DFT results

Ni5Ga3 (space group Pbam) | DFT-r2SCAN | Ni 3d PDOS per atom integrated over occupied states 8.9 | band center ε_3d − EF of occupied Ni states -2.14 eV | Ga 4s PDOS per atom integrated over occupied states 1.2 | band center ε_4s − EF of occupied Ga states -7.72 eV | Ga 4p PDOS per atom integrated over occupied states 2.5 | band center ε_4p − EF of occupied Ga states -4.62 eV
KLiPu2O4 (space group Cmcm) | r2SCAN+U | O 2p PDOS per atom integrated over occupied states 4.9 | DOS-weighted average of E − E_VBM over occupied O 2p states -4.06 eV
RbIrCdIn2 (space group P4/mmm) | DFT-r2SCAN | Rb 4p PDOS per atom integrated over occupied states 6.0 | band center ε_4p − EF of occupied Rb states -13.10 eV | Ir 5d PDOS per atom integrated over occupied states 8.2 | band center ε_5d − EF of occupied Ir states -2.90 eV | Cd 4d PDOS per atom integrated over occupied states 10 | band center ε_4d − EF of occupied Cd states -9.07 eV
PbSn3Te4 (space group Pm-3m) | r2SCAN+rVV10 | Pb 6s PDOS per atom integrated over occupied states 1.9 | DOS-weighted average of E − E_VBM over occupied Pb 6s states -8.40 eV | Pb 6p PDOS per atom integrated over occupied states 1.8 | Sn 5s PDOS per atom integrated over occupied states 1.9 | DOS-weighted average of E − E_VBM over occupied Sn 5s states -6.72 eV | Sn 5p PDOS per atom integrated over occupied states 1.9
LiGaSiO4 (space group Pna2_1) | DFT-r2SCAN | O 2p PDOS per atom integrated over occupied states 5.1 | DOS-weighted average of E − E_VBM over occupied O 2p states -2.05 eV
C9H16O5S (space group P21) | r2SCAN+rVV10 | C 2p PDOS per atom integrated over occupied states 2.7 | DOS-weighted average of E − E_VBM over occupied C 2p states -5.18 eV | H 1s PDOS per atom integrated over occupied states 0.7 | DOS-weighted average of E − E_VBM over occupied H 1s states -5.21 eV | O 2p PDOS per atom integrated over occupied states 4.6 | DOS-weighted average of E − E_VBM over occupied O 2p states -3.93 eV
Mn3Fe (space group Pmm2) | DFT-r2SCAN | Mn 3d PDOS per atom integrated over occupied states 5.7 | band center ε_3d − EF of occupied Mn states -2.83 eV | Fe 3d PDOS per atom integrated over occupied states 6.7 | band center ε_3d − EF of occupied Fe states -2.70 eV
AgAsSe (space group Pnma) | r2SCAN+rVV10 | Ag 4d PDOS per atom integrated over occupied states 9.8 | band center ε_4d − EF of occupied Ag states -4.28 eV | As 4s PDOS per atom integrated over occupied states 1.7 | band center ε_4s − EF of occupied As states -11.62 eV | As 4p PDOS per atom integrated over occupied states 3.2 | Se 4p PDOS per atom integrated over occupied states 4.6
Ba3CeTh2N6 (space group C2/m) | DFT-r2SCAN | Th 6d PDOS per atom integrated over occupied states 1.9 | DOS-weighted average of E − E_VBM over occupied Th 6d states -2.02 eV | Th 5f PDOS per atom integrated over occupied states 0.6 | DOS-weighted average of E − E_VBM over occupied Th 5f states -1.19 eV | N 2p PDOS per atom integrated over occupied states 4.2 | DOS-weighted average of E − E_VBM over occupied N 2p states -1.42 eV
Pb3V4O3F19 (space group Cc) | r2SCAN+U | O 2p PDOS per atom integrated over occupied states 4.3 | DOS-weighted average of E − E_VBM over occupied O 2p states -3.12 eV | F 2p PDOS per atom integrated over occupied states 5.5 | DOS-weighted average of E − E_VBM over occupied F 2p states -4.08 eV
RuPd4Zn5 (space group Pmmm) | DFT-r2SCAN | Ru 4d PDOS per atom integrated over occupied states 7.8 | band center ε_4d − EF of occupied Ru states -1.96 eV | Pd 4d PDOS per atom integrated over occupied states 9.6 | band center ε_4d − EF of occupied Pd states -3.33 eV | Zn 3d PDOS per atom integrated over occupied states 10 | band center ε_3d − EF of occupied Zn states -7.35 eV
La2Ir3ZnSn4 (space group P-4m2) | DFT-r2SCAN | Zn 3d PDOS per atom integrated over occupied states 9.9 | band center ε_3d − EF of occupied Zn states -7.68 eV | Sn 5s PDOS per atom integrated over occupied states 1.4 | band center ε_5s − EF of occupied Sn states -7.95 eV | Sn 5p PDOS per atom integrated over occupied states 2.8 | band center ε_5p − EF of occupied Sn states -3.25 eV
Mg2IrIn (space group I-4m2) | DFT-r2SCAN | Ir 5d PDOS per atom integrated over occupied states 8.5 | band center ε_5d − EF of occupied Ir states -2.27 eV | In 5s PDOS per atom integrated over occupied states 1.4 | band center ε_5s − EF of occupied In states -6.52 eV | In 5p PDOS per atom integrated over occupied states 3.1 | band center ε_5p − EF of occupied In states -3.29 eV
NiIrAs6 (space group C2/m) | DFT-r2SCAN | As 4p PDOS per atom integrated over occupied states 3.3 | band center ε_4p − EF of occupied As states -4.36 eV
YCrTaO6 (space group P-31c) | r2SCAN+U | O 2p PDOS per atom integrated over occupied states 4.9 | DOS-weighted average of E − E_VBM over occupied O 2p states -2.88 eV
LaMg2PtGa (space group I4mm) | DFT-r2SCAN | Ga 4s PDOS per atom integrated over occupied states 1.4 | band center ε_4s − EF of occupied Ga states -6.26 eV | Ga 4p PDOS per atom integrated over occupied states 2.8 | band center ε_4p − EF of occupied Ga states -1.92 eV
La5PtTe2 (space group Pbam) | r2SCAN+rVV10 | La 5d PDOS per atom integrated over occupied states 2.3 | band center ε_5d − EF of occupied La states -1.99 eV | La 4f PDOS per atom integrated over occupied states 0.2 | band center ε_4f − EF of occupied La states -1.90 eV | Pt 5d PDOS per atom integrated over occupied states 8.7 | band center ε_5d − EF of occupied Pt states -3.90 eV
MoMnAl2 (space group P4mm) | DFT-r2SCAN | Mo 4d PDOS per atom integrated over occupied states 5.4 | band center ε_4d − EF of occupied Mo states -2.67 eV | Mn 3d PDOS per atom integrated over occupied states 6.0 | band center ε_3d − EF of occupied Mn states -1.94 eV | Al 3p PDOS per atom integrated over occupied states 2.2 | band center ε_3p − EF of occupied Al states -4.04 eV
La2Rh4In3 (space group Cmce) | DFT-r2SCAN | In 5s PDOS per atom integrated over occupied states 1.1 | band center ε_5s − EF of occupied In states -6.13 eV | In 5p PDOS per atom integrated over occupied states 2.0 | band center ε_5p − EF of occupied In states -2.83 eV
K3OsBr2F6 (space group C2/m) | DFT-r2SCAN | K 3p PDOS per atom integrated over occupied states 6.0 | DOS-weighted average of E − E_VBM over occupied K 3p states -12.07 eV | Os 5d PDOS per atom integrated over occupied states 4.9 | DOS-weighted average of E − E_VBM over occupied Os 5d states -5.24 eV | Br 4p PDOS per atom integrated over occupied states 5.8 | DOS-weighted average of E − E_VBM over occupied Br 4p states -0.60 eV
Sc3Rh4Ga (space group R-3m) | DFT-r2SCAN | Sc 3d PDOS per atom integrated over occupied states 1.8 | band center ε_3d − EF of occupied Sc states -2.86 eV | Rh 4d PDOS per atom integrated over occupied states 8.4 | band center ε_4d − EF of occupied Rh states -2.97 eV | Ga 4s PDOS per atom integrated over occupied states 1.2 | band center ε_4s − EF of occupied Ga states -7.30 eV
LaTc2Al2B (space group P4/mmm) | DFT-r2SCAN | La 5d PDOS per atom integrated over occupied states 2.1 | band center ε_5d − EF of occupied La states -2.40 eV | La 4f PDOS per atom integrated over occupied states 0.2 | band center ε_4f − EF of occupied La states -1.50 eV | Tc 4d PDOS per atom integrated over occupied states 6.2 | band center ε_4d − EF of occupied Tc states -2.30 eV
Ca2CoCu3Ge4 (space group P-4m2) | DFT-r2SCAN | Ge 4p PDOS per atom integrated over occupied states 3.4 | band center ε_4p − EF of occupied Ge states -3.15 eV
Rb2NaPu3O12 (space group R-3m) | r2SCAN+U | O 2p PDOS per atom integrated over occupied states 4.4 | DOS-weighted average of E − E_VBM over occupied O 2p states -2.31 eV
Ta3MoCr8 (space group P3m1) | DFT-r2SCAN | Ta 5d PDOS per atom integrated over occupied states 3.9 | band center ε_5d − EF of occupied Ta states -2.52 eV | Mo 4d PDOS per atom integrated over occupied states 5.2 | band center ε_4d − EF of occupied Mo states -2.60 eV | Cr 3d PDOS per atom integrated over occupied states 5.2 | band center ε_3d − EF of occupied Cr states -2.17 eV
La2Au9Zn3 (space group C222) | DFT-r2SCAN | La 5d PDOS per atom integrated over occupied states 2.4 | band center ε_5d − EF of occupied La states -3.26 eV | La 4f PDOS per atom integrated over occupied states 0.2 | band center ε_4f − EF of occupied La states -2.84 eV | Au 5d PDOS per atom integrated over occupied states 9.7 | band center ε_5d − EF of occupied Au states -4.75 eV
BaYbCdP2 (space group Cmc2_1) | r2SCAN+rVV10 | Ba 5p PDOS per atom integrated over occupied states 6.0 | band center ε_5p − EF of occupied Ba states -14.26 eV | Yb 5d PDOS per atom integrated over occupied states 1.9 | Yb 4f PDOS per atom integrated over occupied states 13.8 | band center ε_4f − EF of occupied Yb states -0.18 eV | Cd 4d PDOS per atom integrated over occupied states 9.9
Zr6AgC4 (space group Cmcm) | DFT-r2SCAN | Zr 4d PDOS per atom integrated over occupied states 2.9 | Ag 4d PDOS per atom integrated over occupied states 9.6 | band center ε_4d − EF of occupied Ag states -5.66 eV | C 2p PDOS per atom integrated over occupied states 3.3 | band center ε_2p − EF of occupied C states -2.81 eV
Pd2Al13 (space group P-1) | DFT-r2SCAN | Pd 4d PDOS per atom integrated over occupied states 9.3 | band center ε_4d − EF of occupied Pd states -4.31 eV | Al 3p PDOS per atom integrated over occupied states 2.1 | band center ε_3p − EF of occupied Al states -4.57 eV
La3Mg2Zn (space group Cmmm) | DFT-r2SCAN | La 5d PDOS per atom integrated over occupied states 2.7 | band center ε_5d − EF of occupied La states -1.22 eV | La 4f PDOS per atom integrated over occupied states 0.1 | band center ε_4f − EF of occupied La states -0.72 eV | Zn 3d PDOS per atom integrated over occupied states 9.9 | band center ε_3d − EF of occupied Zn states -7.09 eV
CaV4O4(PO4)4 (space group P-1) | r2SCAN+U | V 3d PDOS per atom integrated over occupied states 2.9 | DOS-weighted average of E − E_VBM over occupied V 3d states -3.94 eV | P 3p PDOS per atom integrated over occupied states 1.0 | DOS-weighted average of E − E_VBM over occupied P 3p states -5.93 eV | O 2p PDOS per atom integrated over occupied states 4.9 | DOS-weighted average of E − E_VBM over occupied O 2p states -3.53 eV
Y2NiSb (space group Amm2) | DFT-r2SCAN | Sb 5p PDOS per atom integrated over occupied states 3.9 | band center ε_5p − EF of occupied Sb states -3.36 eV